DFT results

We ran scalar-relativistic r2SCAN on a single gas-phase pair of neutral Be and Br atoms (lowest-energy state found, with respect to the isolated atoms) (remark: not checked against measurements) and found that its pair potential V(r) at r = 0.8 Å is 76.80 eV, its pair potential V(r) at r = 0.9 Å is 50.60 eV, its pair potential V(r) at r = 1 Å is 32.77 eV, its pair potential V(r) at r = 1.1 Å is 20.29 eV, its pair potential V(r) at r = 1.2 Å is 11.64 eV and its pair potential V(r) at r = 1.3 Å is 5.773 eV.